First-principles data

gas-phase dissociative ionization e⁻ + Se(SiMe3)2 → Se(SiMe3) + SiMe3⁺ + 2 e⁻ by ωB97M-V//ωB97X-D3(BJ) (remark: not checked against measurements) → thermochemical onset at 0 K 9.64 eV
the gas-phase dissociative ionization e⁻ + SiCl(OEt) → Si(OEt)⁺ + Cl + 2 e⁻ by ωB97M-V//ωB97X-D3(BJ) (remark: not checked against measurements) → thermochemical onset at 0 K 10.67 eV
gas-phase dissociative ionization e⁻ + AlH(vinyl) → AlH⁺ + C2H3 + 2 e⁻ by ωB97M-V//ωB97X-D3(BJ) (remark: not checked against measurements) → thermochemical onset at 0 K 10.40 eV
the gas-phase ion-pair formation e⁻ + PHBr2 → PHBr⁺ + Br⁻ + e⁻ by PBE0-D3(BJ)//ωB97X-D3(BJ) (remark: not checked against measurements) → thermochemical onset at 0 K 8.46 eV
electron-induced dipolar dissociation of gaseous CH3F into F⁻ and CH3⁺ by PBE0-D3(BJ)//ωB97X-D3(BJ) (remark: not checked against measurements) → thermochemical onset at 0 K 11.38 eV
gas-phase dissociative ionization e⁻ + AcOtBu → CH3C(O)OC(CH3)2 + CH3⁺ + 2 e⁻, parent molecule: tert-butyl acetate by B2GP-PLYP-D3(BJ)//ωB97X-D3(BJ) (remark: this method's mean absolute error is over its lab check's limit) → thermochemical onset at 0 K 13.41 eV
the gas-phase dissociative ionization e⁻ + Me2S → SMe + CH3⁺ + 2 e⁻, parent molecule: dimethyl sulfide by PBE0-D3(BJ)//ωB97X-D3(BJ) (remark: not checked against measurements) → thermochemical onset at 0 K 13.03 eV
the gas-phase dissociative electron attachment e⁻ + SiMe2(OEt) → SiMe(OEt) + CH3⁻ by PBE0-D3(BJ)//ωB97X-D3(BJ) (remark: not checked against measurements) → thermochemical onset at 0 K 2.40 eV
gas-phase dissociative electron attachment e⁻ + PtMe2(cod) → PtMe(cod)⁻ (rearranged) + CH3, cod: 1,5-cyclooctadiene by PBE0-D3(BJ)//ωB97X-D3(BJ) (remark: not checked against measurements) → thermochemical onset at 0 K 1.85 eV
gas-phase ion-pair formation e⁻ + Ge2 → Ge⁺ + Ge⁻ + e⁻, parent molecule: digermanium by PBE0-D3(BJ)//ωB97X-D3(BJ) (remark: not checked against measurements) → thermochemical onset at 0 K 9.35 eV
gas-phase dissociative electron attachment e⁻ + AsMe2(SMe) → AsMe(SMe) + CH3⁻ by PBE0-D3(BJ)//ωB97X-D3(BJ) (remark: not checked against measurements) → thermochemical onset at 0 K 2.58 eV
gas-phase dissociative ionization e⁻ + SiMe(OMe) → SiMe + OCH3⁺ (rearranged) + 2 e⁻ by ωB97M-V//ωB97X-D3(BJ) (remark: not checked against measurements) → thermochemical onset at 0 K 11.91 eV
TiHF2 + F⁻ channel of DEA to gaseous TiHF3 by ωB97M-V//ωB97X-D3(BJ) (remark: not checked against measurements) → thermochemical onset at 0 K 2.48 eV
gas-phase dissociative ionization e⁻ + InMe2(OH) → InMe(OH)⁺ + CH3 + 2 e⁻ by ωB97M-V//ωB97X-D3(BJ) (remark: not checked against measurements) → thermochemical onset at 0 K 9.32 eV
gas-phase ion-pair formation e⁻ + Si(nPr)Cl → SiCl⁻ + nPr⁺ (rearranged) + e⁻ by B2GP-PLYP-D3(BJ)//ωB97X-D3(BJ) (remark: not checked against measurements) → thermochemical onset at 0 K 8.93 eV
RuCl3⁺ + OH + 2e⁻ channel in electron ionization of gas-phase RuCl3(OH) by CCSD(T)//ωB97X-D3(BJ) (remark: not checked against measurements; some of this molecule's thresholds have a large triples correction) → thermochemical onset at 0 K 12.17 eV